Computed values

Task: estimate the G0W0@r2SCAN (with r2SCAN's spin-orbit coupling added) result for monoclinic Cs4 Re6 S13 in C2/c.
Answer: computed spin-orbit-corrected G0W0 minimum direct gap 2.52 eV and computed difference between the direct and fundamental band gaps (G0W0+SOC) 0.00 eV

Q: What does G0W0@r2SCAN (with r2SCAN's spin-orbit coupling added) give for monoclinic silver pyrosilicate (Ag6Si2O7) in P2/c?
A: The computed spin-orbit-corrected G0W0 minimum direct gap is 1.86 eV and the computed difference between the direct and fundamental band gaps (G0W0+SOC) is 0.31 eV.